DFT results

| Crystal | Symmetry | Method | Net moment [μB per atom] |
|---|---|---|---|
| K6NaGeO3(PO4)S | P21, #4 | HSE06 hybrid DFT | 0.00 |
| ScHfZrN3 | Imm2, #44 | r2SCAN meta-GGA | 0.00 |
| aluminum arsenate | Cmmm, #65 | HSEsol | 0.00 |
| Ga2Al2Sb3As | C2, #5 | r2SCANh | 0.00 |